compound	symmetry	system	functional	remark	result
R-3m RbTmS2(10-11)/P42/mnm ZnF2(100) interface	-	-	r2SCAN+rVV10	-	work of separation 0.979 J m⁻²; shortest interatomic distance across the interface 2.15 Å; interface dipole -1.69 eV
P63/mmc Dy(10-10)/F-43m ZnSe(110), fit 2	-	-	r2SCAN+rVV10 with HSE06 band edges	this method failed a lab check: a barrier's change between two metals on one substrate; 4f levels left out	E_c − E_F at the interface 0.694 eV; E_F − E_v at the interface 1.65 eV
P63/mmc MoSe2(0001)/Fm-3m SnTe(111) interface	-	-	r2SCAN+rVV10 with HSE06 band edges	-	valence-band edge of MoSe2 above that of SnTe -1.19 eV; conduction-band edge of MoSe2 above that of SnTe -0.0435 eV
Cmce P(010)/P42/mnm SnO2(100) interface	-	-	r2SCAN+rVV10 with HSE06 band edges	-	valence-band edge of P above that of SnO2 3.12 eV; conduction-band edge of P above that of SnO2 0.665 eV
R-3m NaInSe2(11-20)/P42/mnm SnO2(100) interface	-	-	r2SCAN+rVV10	-	work of separation 0.705 J m⁻²; shortest interatomic distance across the interface 2.18 Å; interface dipole -1.45 eV
Fm-3m Ag(110)/P21/c Ca3WO6(10-1) interface, fit 2	-	-	r2SCAN+rVV10	this method failed a lab check: work of separation	work of separation 0.869 J m⁻²
Mg2TaN3	Cmc21, #36	(010) surface	r2SCAN	-	E_ads of NH3 (this calculation's functional) -2.12 eV
Pm-3m CsBr(110)/R-3c AlF3(11-20) interface, fit 2	-	-	r2SCAN+rVV10	-	work of separation 0.390 J m⁻²; shortest interatomic distance across the interface 2.44 Å; interface dipole -1.74 eV
R-3m Bi(01-12)/Fm-3m NaI(110) interface	-	-	r2SCAN+rVV10	this method failed a lab check: work of separation	work of separation 0.277 J m⁻²
P63mc CdS(10-10)/F-43m AlSb(110) interface	-	-	r2SCAN+rVV10 with HSE06 band edges	-	valence-band edge of CdS above that of AlSb -1.32 eV; conduction-band edge of CdS above that of AlSb -0.685 eV
Sr6CaH12	R-3, #148	-	r2SCAN+rVV10	-	r2SCAN+rVV10 work of adhesion to MgO(001) 0.46 J m⁻²; interfacial energy with MgO(001) (r2SCAN+rVV10) 1.22 J m⁻²; wetting ratio W_ad/2γ with MgO(001) (r²SCAN+rVV10) 0.56
Immm CsS(101) on F-43m InAs(110), fit 2	-	-	r2SCAN+rVV10	-	work of separation 0.164 J m⁻²; shortest interatomic distance across the interface 3.61 Å; interface dipole -1.61 eV